Calculated properties

(100)-oriented monoclinic Mg-La-Y compound MgLa2Y surface (#12), 5.2 Å film | hybrid DFT (HSE06) | theoretical band gap 0.00 eV